r2SCAN+rVV10 predicts that Ca5Se6Y in C2/m has a maximum ρλ over the transport axes of 40.5 ×10⁻¹⁶ Ω m².